Computed values

ScIn2GaO6 (space group #187) was studied in PET-OMat-S (machine-learned potential), where its volume equals 12.6 Å³ per atom. Within DFT-PBEsol, L12 Ag3Au (space group Pm-3m) is found to have a formation energy of -0.04 eV per atom.